At the PBE+D3(BJ) level, Zn replacing In (site 2 of 4) in In₄Ga₄SSe₇ [No. 156] (doped with 25% zinc) shows a lattice constant a of 3.865 Å, a lattice constant c of 31.87 Å, a mean distance from the doped site to its 4 nearest neighbours of 2.410 Å and a change in volume per atom of -2.553 %.
At the PBE+D3(BJ) level, SeS₁₁ [No. 5] shows an energy of formation of -0.07 eV/atom.
At the PBE+D3(BJ) level, a neutral Mo vacancy (site 1 of 4) in MoSSe [P3m1] (36-atom cell) (remark: doubtful) shows a net spin moment of the cell of 0.205 μB and a largest spin moment on one atom of 0.068 μB.
At the r²SCAN level, neutral interstitial F in HfZrGe₂O₈ [No. 5] (24-atom host supercell) shows a calculated widest gap near the Fermi level of 3.767 eV and a calculated gap between filled and empty levels of 0.590 eV.
According to GGA-PBEsol, a neutral P-on-Cu antisite in MgCuP [Pnma] (24-atom cell, from the pure elements) has a defect formation energy of 2.44 eV.
According to GGA-PBEsol, Si₈Ge₃C₅ [No. 119] has a density of 3.812 g/cm³, a mean distance to the nearest neighbour of 2.004 Å, a lattice constant a of 6.663 Å, a lattice constant c of 9.862 Å, a mean distance from C to its 4 nearest neighbours of 1.968 Å and a mean distance from Ge to its 4 nearest neighbours of 2.278 Å.
At the SCAN level, a (100)-oriented surface of Ga₂AlP₃ [No. 44] (3.9 Å thick film) (remark: doubtful: it includes the strain energy of another functional's geometry) shows a surface energy of 0.77 J/m2.
According to r2SCAN+D3(BJ)-ATM, a neutral missing F atom in fluorite calcium fluoride (24-site supercell, μ_Ca at the Ca-rich limit) has a defect formation energy of 0.68 eV.
At the GGA-PBE level, a neutral missing Al atom (site 2 of 4) in TiTaAl₄ [No. 38] (36-atom cell, chemical potentials of the pure elements) shows a defect formation energy of 1.58 eV.
According to r²SCAN, a (001)-oriented surface of Nb₂CN [No. 59] (12.5 Å thick film) has a work function of 3.33 eV.
At the r²SCAN level, a sheet of CrBr3 [R-3] (2 layers) shows an electron affinity of 4.85 eV.
At the GGA-PBE level, a (001)-oriented surface of orthorhombic cadmium metastannate (5.5 Å thick film) shows an ionization energy of 6.28 eV.